| Formula | Symmetry | Method | Density of states N(E) averaged over approximately E<sub>F</sub> ± 0.2 eV [states/eV per atom] |
|---|---|---|---|
| PtNiGeSi | No. 6 | AM05 | 0.255 |